First-principles data

VNb<sub>2</sub>N<sub>3</sub> (100) surface [#31], 4.4 Å thick film by DFT (PBE) -> mean distance to the nearest neighbour 2.046 Å, distance between the film's outermost nuclei 2.821 Å, shortest distance between two atoms 1.963 Å
Al<sub>6</sub>ThLu [#187] by r²SCAN+SOC -> density of states within about 0.4 eV of the Fermi level 0.282 states/eV per atom